DFT results

formula  space group  case  theory  energy relative to the unstrained cell [meV/atom]  mean in-plane stress, positive in tension [GPa]
LaTiPt2Zn  No. 119  +0.75% biaxial strain in the (100) plane  SevenNet-l3i5 (machine-learned potential)  0.491  0.522